surface Zr vacancy on Al/Zr-terminated ZrAl(001) (CrB structure), unreconstructed by RPBE + transition-state theory with r2SCAN vibrations (remark: the same calculation in r2SCAN missed its lab check on pure metals' adatoms; its lowest form is Al vacancy plus Al on Zr's site; uses lower magnetic states in which it wasn't relaxed; this ideal face wouldn't be stable in equilibrium) -> log10 of the defect diffusivity along [100] in cm²/s at 300 °C -17.5, log10(δD_s / cm³ s⁻¹) at 100 °C along [100], stoichiometric crystal -43.5, log10(δD_s / cm³ s⁻¹) at 300 °C along [100], stoichiometric crystal -31.4, log10(δD_s / cm³ s⁻¹) at 400 °C along [100], stoichiometric crystal -28.0
zirconium trialuminide (I4/mmm), Zr_Al-V_Al pair, Al3Zr-type structure by RPBE + transition-state theory with r2SCAN vibrations (remark: the same calculation in r2SCAN missed its lab check on diffusion in compounds) -> log10 of the defect diffusivity in the basal plane in cm²/s at 300 °C -13.1
vanadium disilicide (P6_222), v_{V} by r2SCAN + transition-state theory with r2SCAN vibrations (remark: this method missed its lab check on diffusion in compounds; a lower path may exist; uses lower magnetic states in which it wasn't relaxed) -> log10 of the defect diffusion coefficient along the c axis in cm²/s at 300 °C -41.9
Re-Al compound Re2Al (I4/mmm), Al_Re-V_Re pair by PBEsol + transition-state theory with r2SCAN vibrations (remark: the same calculation in r2SCAN missed its lab check on diffusion in compounds) -> log10 of the defect diffusivity in the basal plane in cm²/s at 300 °C -22.9
rhodium adatom on the Al termination of CsCl-type RhAl(210), bulk-terminated, minimum-surface-energy termination by PBEsol + transition-state theory with r2SCAN vibrations (remark: the same calculation in r2SCAN missed its lab check on pure metals' adatoms) -> log10 of the defect diffusivity along [001] in cm²/s at 300 °C -15.1, log10(δD_s / cm³ s⁻¹) at 100 °C along [001], stoichiometric crystal -38.5, log10(δD_s / cm³ s⁻¹) at 300 °C along [001], stoichiometric crystal -28.3, log10(δD_s / cm³ s⁻¹) at 400 °C along [001], stoichiometric crystal -25.4
the Ni vacancy on Al/Ni-terminated D513 Ni2Al3(01-11), ideal cut, lowest-energy termination by PBEsol + transition-state theory with r2SCAN vibrations (remark: the same calculation in r2SCAN missed its lab check on pure metals' adatoms; a lower path may exist; this ideal face wouldn't be stable in equilibrium) -> log10 of the defect diffusion coefficient in cm²/s at 300 °C perpendicular to [100] -23.8
Cu vacancy on Al-terminated C2/m CuAl(11-1), top atoms rearranged to the lowest-energy geometry found in the as-cut cell, unit cell with β = 125° by r2SCAN + transition-state theory with r2SCAN vibrations (remark: this method missed its lab check on pure metals' adatoms; a lower path may exist; another, rearranged cut of this plane is lower; this form of the face wouldn't be stable in equilibrium) -> log10 of the defect diffusion coefficient in cm²/s at 300 °C perpendicular to [1-10] -16.4
Al vacancy on Al-terminated D019 Al3Y(10-11), bulk-terminated, minimum-surface-energy termination by PBEsol + transition-state theory with r2SCAN vibrations (remark: the same calculation in r2SCAN missed its lab check on pure metals' adatoms; this ideal face wouldn't be stable in equilibrium) -> log10 of the defect diffusivity along [010] in cm²/s at 300 °C -14.2, log10(δD_s / cm³ s⁻¹) at 100 °C along [010], stoichiometric crystal -31.8, log10(δD_s / cm³ s⁻¹) at 300 °C along [010], stoichiometric crystal -23.5, log10(δD_s / cm³ s⁻¹) at 400 °C along [010], stoichiometric crystal -21.2
Si vacancy on the Si-terminated C54-TiSi2(111) surface, top atoms shifted to the lowest form found in the cut's own cell, with a the shortest axis and c the longest by r2SCAN + transition-state theory with r2SCAN vibrations (remark: this method missed its lab check on pure metals' adatoms; its lowest form is 2 × Si vacancy plus Si adatom; a lower path may exist; a lower form of the defect may exist; the path runs obliquely to this direction) -> log10 of the defect diffusivity along [-110] in cm²/s at 300 °C -11.1, log10(δD_s / cm³ s⁻¹) at 100 °C along [-110], stoichiometric crystal -30.4, log10(δD_s / cm³ s⁻¹) at 300 °C along [-110], stoichiometric crystal -23.5, log10(δD_s / cm³ s⁻¹) at 400 °C along [-110], stoichiometric crystal -21.5
Al3Hf(101) surface Al vacancy (D022, Al-terminated), bulk-terminated, minimum-surface-energy termination by PBEsol + transition-state theory with r2SCAN vibrations (remark: the same calculation in r2SCAN missed its lab check on pure metals' adatoms) -> log10 of the defect diffusivity along [010] in cm²/s at 300 °C -6.3, log10(δD_s / cm³ s⁻¹) at 100 °C along [010], stoichiometric crystal -19.9, log10(δD_s / cm³ s⁻¹) at 300 °C along [010], stoichiometric crystal -16.3, log10(δD_s / cm³ s⁻¹) at 400 °C along [010], stoichiometric crystal -15.3
lanthanum disilicide (I4_1/amd), V_{La} by PBEsol + transition-state theory with r2SCAN vibrations (remark: the same calculation in r2SCAN missed its lab check on diffusion in compounds; a lower path may exist) -> log10 of the defect diffusivity in the basal plane in cm²/s at 300 °C -29.8
Ti_ad on Si/Ti-terminated TiSi(010) (FeB prototype), unreconstructed by PBEsol + transition-state theory with r2SCAN vibrations (remark: the same calculation in r2SCAN missed its lab check on pure metals' adatoms; its lowest form is Ti on Si's site plus Si adatom; may not be converged with the cell's size; uses lower magnetic states in which it wasn't relaxed; this ideal face wouldn't be stable in equilibrium) -> log10 of the defect diffusivity along [001] in cm²/s at 300 °C -16.4, log10(δD_s / cm³ s⁻¹) at 100 °C along [001], stoichiometric crystal -45.2, log10(δD_s / cm³ s⁻¹) at 300 °C along [001], stoichiometric crystal -32.2, log10(δD_s / cm³ s⁻¹) at 400 °C along [001], stoichiometric crystal -28.6
Ta adatom on the Si/Ta-terminated C40-TaSi2(11-20) surface, bulk-terminated, minimum-surface-energy termination by r2SCAN + transition-state theory with r2SCAN vibrations (remark: this method missed its lab check on pure metals' adatoms; a lower path may exist; uses lower magnetic states in which it wasn't relaxed; this ideal face wouldn't be stable in equilibrium) -> log10 of the defect diffusion coefficient in cm²/s at 300 °C perpendicular to [001] -29.1, decimal logarithm of the thickness-weighted surface mass diffusivity δD in cm³/s at 100 °C, across [001], in the stoichiometric crystal -64.4, decimal logarithm of the thickness-weighted surface mass diffusivity δD in cm³/s at 300 °C, across [001], in the stoichiometric crystal -45.0, decimal logarithm of the thickness-weighted surface mass diffusivity δD in cm³/s at 400 °C, across [001], in the stoichiometric crystal -39.6
the Rh vacancy on Si-terminated B20 RhSi(110), ideal cut, lowest-energy termination by r2SCAN + transition-state theory with r2SCAN vibrations (remark: this method missed its lab check on pure metals' adatoms; a lower path may exist) -> log10 of the defect diffusion coefficient in cm²/s at 300 °C perpendicular to [001] -19.5, decimal logarithm of the thickness-weighted surface mass diffusivity δD in cm³/s at 100 °C, across [001], in the stoichiometric crystal -47.5, decimal logarithm of the thickness-weighted surface mass diffusivity δD in cm³/s at 300 °C, across [001], in the stoichiometric crystal -33.8, decimal logarithm of the thickness-weighted surface mass diffusivity δD in cm³/s at 400 °C, across [001], in the stoichiometric crystal -30.0
Ni vacancy on Ni/Si-terminated fluorite NiSi2(110), unreconstructed by r2SCAN + transition-state theory with r2SCAN vibrations (remark: this method missed its lab check on pure metals' adatoms; its lowest form is Si vacancy plus Si on Ni's site; a lower path may exist; this ideal face wouldn't be stable in equilibrium) -> log10 of the defect diffusivity along [-110] in cm²/s at 300 °C -14.5
Ru-Al compound Ru2Al3 (I4/mmm), V_{Ru} by PBEsol + transition-state theory with r2SCAN vibrations (remark: the same calculation in r2SCAN missed its lab check on diffusion in compounds; a lower path may exist; uses lower magnetic states in which it wasn't relaxed) -> log10 of the defect diffusion coefficient along the c axis in cm²/s at 300 °C -56.3